At the DFT (r2SCAN) level, Fe on In's site in bixbyite In2O3 (Ia-3) (on the In site with 6 O neighbours at a mean 2.19 Å, net spin 4 μB at charge +1 and 5 μB at charge 0) (remark: such values missed their lab check) shows an effective mode energy in charge state +1, one-dimensional +1/0 configuration coordinate of 35 meV, a Franck–Condon shift d<sub>FC</sub> in charge state 0, from the geometry of charge state +1 of 0.97 eV, a S (q = 0, from the q = +1 geometry) of 24 and an effective mode energy in charge state 0, one-dimensional +1/0 configuration coordinate of 36 meV.
At the ωB97M-V//ωB97X-D3(BJ) level, the gas-phase dissociation BMe2(OH) → BMe2 + OH (remark: not checked against measurements) shows a bond cleavage energy at 0 K of 6.43 eV.
At the r²SCAN with semicore states level, an O atom (bonded to 3 In and 1 Ga at 1.83 to 2.33 Å) in amorphous oxide with a metal composition of In:Ga:Zn = 2:1:1 (undefected host, quenched structure no. 4) (remark: such values missed their lab check; a learned potential made the glass) shows a ¹⁷O C_Q of -2.50 MHz.
At the harmonic transition-state theory on optB88-vdW//rev-vdW-DF2 level, CH<sub>2</sub>NH(ads) → CHNH(ads) + H(ads) on Si-terminated TaSi<sub>2</sub>(10-12) (remark: the same calculation in rev-vdW-DF2 missed its lab check on barriers; the surface itself rearranges) shows a log10 of the forward rate constant in s⁻¹ at 200 °C of 4.2, a log10 of the forward rate constant in s⁻¹ at 300 °C of 5.7 and a log10 of the forward rate constant in s⁻¹ at 400 °C of 6.8.
According to optB88-vdW//rev-vdW-DF2, the reaction Ru(Me-amd)2(CO)2(g) + 5 CH3CH(CH3)OH(g) → Ru(s) + 5 CH3C(CH3)O(g) + 2 CH2CO(g) + 2 N2(g) + 6 CH4(g) (Me-amd: N,N'-dimethylacetamidinate) (remark: this method missed its lab check, putting depositions too far uphill) has a ΔE<sub>el</sub> for the reaction of 1.43 eV, a reaction Gibbs energy at 200 °C with all gaseous species at partial pressures of 1 bar of -6.11 eV, a reaction Gibbs energy at 300 °C with all gaseous species at partial pressures of 1 bar of -7.46 eV and a reaction Gibbs energy at 400 °C with all gaseous species at partial pressures of 1 bar of -8.81 eV.
According to HSE06 on r²SCAN geometries, a Zn atom (neighbours O at 1.94, 2.02 and 2.02 Å; nearest metal Zn at 2.73 Å; 1.82 Å from the defect) at an O vacancy (charge +1; the missing O was bonded to 1 Ga and 2 Zn; nearest metals Zn at 1.7 Å, Zn at 1.8 Å, Ga at 2.5 Å, Zn at 2.7 Å and Zn at 2.8 Å) in amorphous Ga-Zn oxide (Ga:Zn = 1:5) (remark: not checked against measurements; a learned potential made the glass; the isotropic part lacks core polarization; this form is never the stable one in HSE06) has an A<sub>iso</sub>(⁶⁷Zn) of 219 MHz, a ⁶⁷Zn hyperfine coupling A<sub>xx</sub> (smallest-magnitude principal value) of 207 MHz, a principal ⁶⁷Zn hyperfine coupling constant of intermediate magnitude of 209 MHz and a ⁶⁷Zn HFC tensor principal value of greatest magnitude of 240 MHz.
At the r²SCAN + Landauer transport level, oxygen interstitial in the asymmetric 61.9° (1 -5 5)/(-7 -1 1) coincidence boundary (Σ17) of bcc molybdenum (rank 32 among 60 sites, lowest MLIP energy first, solute density 0.71 nm⁻²) (remark: this method missed its lab check on pure metals' clean boundaries) shows a change in specific resistance relative to the clean grain boundary of 0.064 fΩ m², a resistance-area product of 1.02 fΩ m², a mean probability of electron backscattering into the (1 -5 5) grain for incidence from that grain of 53.7 %, a mean probability of electron backscattering into the (-7 -1 1) grain for incidence from that grain of 56.2 % and a specific Landauer conductance (per unit area) of 0.5413 ×10¹⁵ S/m².
At the ωB97M-V/SMD//B3LYP-D4 level, the aqueous cleavage of the Si-O bond of SiF3-OB(OH)3⁻ (a cluster model of borosilicate glass) by F⁻ (3 additional explicit water molecules, 1 M etchant, associative mechanism) (remark: this method missed its lab check; continuum solvation is poor at so high a charge) shows an electronic energy of INT3 (adduct) relative to the separated reactants of -95.0 kJ/mol, a TS4 electronic energy relative to infinitely separated reactants (Si-O bond scission) of -61.7 kJ/mol and a relative electronic energy of the product complex (separated reactants set to zero) of -84.5 kJ/mol.
At the one-shot HSE06 on r²SCAN+rVV10 orbitals and geometries level, a slab model of the tetragonal HfO<sub>2</sub> (110) surface (P42/nmc, free-standing, 6 cation layers) (indexed with a = 3.6 Å, b = 3.6 Å, c = 5.2 Å, coverage of 1 NH<sub>3</sub> per 26 Å² on each surface) (remark: not checked against measurements) shows a ΔE<sub>bulk</sub> of the parent phase relative to the m-phase (P21/c) of 155.5 meV per cation.
At the r²SCAN ΔSCF on r²SCAN+rVV10 geometries level, a C atom (in C4H12HfO4; bonded to 3 H and O; C-O 1.39 Å; one of 3 alike) of reacted Hf(OMe)4 (turned into C4H12FHfO4 (with F from the slab, on Si)) on β-Si3N4(0001) with 6.0 F and 6.0 NH per nm² (adsorbed at a surface density of 0.67 × 10¹⁴ per cm²) (remark: its lab check passed, but had no case like this; other products may be lower) shows a C 1s core-level binding energy (CLBE, from the surface's pre-adsorption vacuum level, aligned to one measured peak) of 291.37 eV.
According to r²SCAN+rVV10, MoCl5 adsorbed on a full inhibitor layer of trimethoxy(phenyl)silane (bound by SiPh(OMe)3 → SiC8H11O2* + CH3O*; 1.1 per nm²), less one molecule per cell, on bare (100) face of TiN (1.78 nm² of surface per supercell) (remark: not checked against measurements) has a molecular ΔE<sub>ads</sub> (negative for binding) of -7.14 eV.
According to r²SCAN ΔSCF, a Zn atom (neighbours O at 1.96, 1.98 and 2.15 Å; H at 1.61 Å; nearest metal Zn at 2.89 Å; 1.61 Å from the defect) at an O vacancy holding two H (charge 0; as two H on metals; the missing O was bonded to 2 In and 1 Zn; nearest metals Zn at 1.9 Å, In at 2.0 Å, In at 2.1 Å, In at 3.1 Å and In at 3.4 Å) in amorphous In-Zn oxide (In:Zn = 1:1) (remark: not checked against measurements; a learned potential made the glass; includes a lasting rearrangement of the glass) has a ΔE<sub>B</sub>(Zn 2p) with respect to the pristine-film Zn average of 0.34 eV.